DFT results

We ran r2SCAN-D4//ωB97X-D3(BJ) on gaseous SiBr2I (name: dibromoiodosilyl radical) (remark: not checked against measurements) and found that its vertical ionization energy is 8.44 eV, its vertical electron affinity is 2.02 eV, its adiabatic electron affinity is 2.96 eV and its anion vertical detachment energy is 3.53 eV.

We ran r2SCAN-D4//ωB97X-D3(BJ) on gaseous SnCl3(OSiMe3) (name: trichloro(trimethylsiloxo)tin) (remark: not checked against measurements) and found that its vertical ionization energy is 9.79 eV, its adiabatic ionization energy is 9.06 eV, its vertical electron affinity is 0.98 eV, its adiabatic electron affinity is 2.42 eV and its anion vertical detachment energy is 3.59 eV.

When gaseous GaH2(OEt) (name: ethoxodihydridogallium) is calculated with CCSD(T)//ωB97X-D3(BJ) (remark: not checked against measurements), the vertical ionization energy is 10.18 eV, the adiabatic ionization energy is 9.40 eV, the adiabatic electron affinity is 0.25 eV and the anion vertical detachment energy is 1.11 eV.

When gaseous SiF3(NHMe) (name: trifluoro(methylamino)silane) is calculated with PBE0-D3(BJ)//ωB97X-D3(BJ) (remark: not checked against measurements), the vertical ionization energy is 10.17 eV and the adiabatic ionization energy is 9.49 eV.

When gaseous Ni(CO)2(PMe3) (name: dicarbonyl(trimethylphosphine)nickel) is calculated with B2GP-PLYP-D3(BJ)//ωB97X-D3(BJ) (remark: not checked against measurements; the double hybrid and the other functionals disagree), the vertical ionization energy is 8.83 eV and the adiabatic ionization energy is 8.33 eV.

We ran B2GP-PLYP-D3(BJ)//ωB97X-D3(BJ) on gaseous Ti(OiPr)3 (name: triisopropoxotitanium) (remark: not checked against measurements) and found that its vertical ionization energy is 6.36 eV, its adiabatic ionization energy is 6.08 eV, its adiabatic electron affinity is 0.01 eV and its anion vertical detachment energy is 0.16 eV.

When gaseous MoCpF2 (name: (cyclopentadienyl)difluoromolybdenum) is calculated with B2GP-PLYP-D3(BJ)//ωB97X-D3(BJ) (remark: not checked against measurements; a ground state's spin is unsure), the vertical ionization energy is 7.63 eV, the adiabatic ionization energy is 7.02 eV, the vertical electron affinity is 1.08 eV and the adiabatic electron affinity is 1.34 eV.

We ran PBE0-D3(BJ)//ωB97X-D3(BJ) on gaseous CoF2 (name: cobalt difluoride) (remark: not checked against measurements) and found that its vertical ionization energy is 11.25 eV, its adiabatic ionization energy is 11.02 eV, its vertical electron affinity is 1.80 eV, its adiabatic electron affinity is 1.83 eV and its anion vertical detachment energy is 1.97 eV.

When gaseous BMe(PH3) (name: methyl(phosphine)boron) is calculated with PBE0-D3(BJ)//ωB97X-D3(BJ) (remark: not checked against measurements; a ground state's spin is unsure), the vertical ionization energy is 6.78 eV and the adiabatic electron affinity is 0.19 eV.

We ran PBE0-D3(BJ)//ωB97X-D3(BJ) on gaseous CH3CF2CH3 (name: 2,2-difluoropropane) and found that its vertical ionization energy is 11.81 eV and its adiabatic ionization energy is 10.94 eV.

We ran B2GP-PLYP-D3(BJ)//ωB97X-D3(BJ) on gaseous HfCl2I (name: dichloroiodohafnium) (remark: not checked against measurements) and found that its vertical ionization energy is 7.73 eV, its adiabatic ionization energy is 7.54 eV and its adiabatic electron affinity is 1.35 eV.

We ran PBE0-D3(BJ)//ωB97X-D3(BJ) on gaseous TaF4(OiPr) (name: tetrafluoro(isopropoxo)tantalum) (remark: not checked against measurements) and found that its vertical ionization energy is 11.61 eV, its adiabatic ionization energy is 10.04 eV, its adiabatic electron affinity is 0.71 eV and its anion vertical detachment energy is 2.02 eV.

When gaseous In(vinyl)3 (name: trivinylindium) is calculated with B2GP-PLYP-D3(BJ)//ωB97X-D3(BJ) (remark: not checked against measurements), the vertical ionization energy is 9.17 eV, the adiabatic ionization energy is 8.21 eV, the vertical electron affinity is 0.05 eV, the adiabatic electron affinity is 0.49 eV and the anion vertical detachment energy is 1.21 eV.

When gaseous Ge(OMe)4 (name: tetramethoxygermane) is calculated with r2SCAN-D4//ωB97X-D3(BJ) (remark: not checked against measurements), the vertical ionization energy is 9.31 eV, the adiabatic ionization energy is 9.14 eV, the adiabatic electron affinity is 0.22 eV and the anion vertical detachment energy is 1.95 eV.

We ran B2GP-PLYP-D3(BJ)//ωB97X-D3(BJ) on gaseous SiHCl2 (name: dichlorosilyl radical) (remark: not checked against measurements) and found that its vertical ionization energy is 8.92 eV, its vertical electron affinity is 1.36 eV and its anion vertical detachment energy is 2.99 eV.

We ran B2GP-PLYP-D3(BJ)//ωB97X-D3(BJ) on gaseous RhCp (name: (cyclopentadienyl)rhodium) (remark: not checked against measurements; spin-contaminated) and found that its vertical ionization energy is 6.77 eV.

When gaseous AlHI2 (name: hydridodiiodoaluminium) is calculated with ωB97M-V//ωB97X-D3(BJ), the vertical ionization energy is 9.71 eV and the adiabatic ionization energy is 9.37 eV.

We ran CCSD(T)//ωB97X-D3(BJ) on gaseous SiCl2(SH) (name: dichloro(sulfanyl)silicon) (remark: not checked against measurements) and found that its vertical ionization energy is 8.56 eV, its adiabatic ionization energy is 7.36 eV, its vertical electron affinity is 1.73 eV, its adiabatic electron affinity is 2.70 eV and its anion vertical detachment energy is 3.60 eV.

When gaseous MoMe3 (name: trimethylmolybdenum) is calculated with PBE0-D3(BJ)//ωB97X-D3(BJ) (remark: not checked against measurements), the vertical ionization energy is 7.64 eV, the adiabatic ionization energy is 7.43 eV and the vertical electron affinity is 0.11 eV.

When gaseous CO2 (name: carbon dioxide) is calculated with PBE0-D3(BJ)//ωB97X-D3(BJ), the vertical ionization energy is 13.74 eV and the adiabatic ionization energy is 13.64 eV.

When gaseous Si(O)H(OH) (name: hydrido(hydroxo)oxosilicon) is calculated with r2SCAN-D4//ωB97X-D3(BJ) (remark: not checked against measurements), the vertical ionization energy is 10.90 eV, the adiabatic ionization energy is 10.41 eV, the adiabatic electron affinity is 0.68 eV and the anion vertical detachment energy is 1.66 eV.

When gaseous S3 (name: trisulfur) is calculated with ωB97M-V//ωB97X-D3(BJ), the vertical ionization energy is 9.67 eV and the adiabatic electron affinity is 2.51 eV.

We ran ωB97M-V//ωB97X-D3(BJ) on gaseous SnMe3(iPr) (name: isopropyltrimethyltin) (remark: not checked against measurements) and found that its vertical ionization energy is 8.78 eV and its adiabatic ionization energy is 7.78 eV.

When gaseous ZnEt(OH) (name: ethyl(hydroxo)zinc) is calculated with CCSD(T)//ωB97X-D3(BJ) (remark: not checked against measurements), the vertical ionization energy is 10.07 eV and the adiabatic ionization energy is 9.41 eV.

When gaseous ZnH(NEt2) (name: (diethylamido)hydridozinc) is calculated with PBE0-D3(BJ)//ωB97X-D3(BJ) (remark: not checked against measurements), the vertical ionization energy is 7.42 eV and the adiabatic ionization energy is 7.23 eV.

When gaseous AlH2(nBu) (name: butyldihydridoaluminium) is calculated with PBE0-D3(BJ)//ωB97X-D3(BJ), the vertical ionization energy is 9.33 eV and the adiabatic ionization energy is 8.40 eV.

We ran ωB97M-V//ωB97X-D3(BJ) on gaseous MoCl(CO)4 (name: tetracarbonylchloromolybdenum) (remark: not checked against measurements) and found that its vertical ionization energy is 8.36 eV, its vertical electron affinity is 2.92 eV, its adiabatic electron affinity is 3.23 eV and its anion vertical detachment energy is 3.66 eV.

We ran B2GP-PLYP-D3(BJ)//ωB97X-D3(BJ) on gaseous MgCl(NH2) (name: amidochloromagnesium) (remark: not checked against measurements) and found that its vertical ionization energy is 9.20 eV, its adiabatic ionization energy is 8.92 eV, its vertical electron affinity is 0.16 eV, its adiabatic electron affinity is 0.60 eV and its anion vertical detachment energy is 1.30 eV.

We ran B2GP-PLYP-D3(BJ)//ωB97X-D3(BJ) on gaseous Hf(NMe2)(OH)2 (name: (dimethylamido)dihydroxohafnium) (remark: not checked against measurements) and found that its vertical ionization energy is 6.10 eV, its adiabatic ionization energy is 5.93 eV, its vertical electron affinity is 0.28 eV, its adiabatic electron affinity is 0.37 eV and its anion vertical detachment energy is 0.82 eV.

When gaseous AlCl2(dmae) (name: dichloro(2-dimethylaminoethoxo)aluminium) is calculated with B2GP-PLYP-D3(BJ)//ωB97X-D3(BJ) (remark: not checked against measurements), the vertical ionization energy is 10.08 eV and the adiabatic ionization energy is 9.40 eV.

We ran B2GP-PLYP-D3(BJ)//ωB97X-D3(BJ) on gaseous AlMe2(OiPr) (name: isopropoxodimethylaluminium (DMAI)) (remark: not checked against measurements) and found that its vertical ionization energy is 9.67 eV and its adiabatic ionization energy is 8.89 eV.

When gaseous dioxane (name: 1,4-dioxane) is calculated with B2GP-PLYP-D3(BJ)//ωB97X-D3(BJ), the vertical ionization energy is 9.20 eV and the adiabatic ionization energy is 8.83 eV.